Calculated properties

trigonal Nb2Ta2Sr2Ba3O15 (P3m1) | SevenNet-l3i5+D3(BJ) (machine-learned potential) (remark: doubtful: the cell and its end members may not have kept one structure) | energy of mixing from Ba5Ta2Nb2O15 and Sr5Ta2Nb2O15 in the P-3m1 structure: 8.684 meV/atom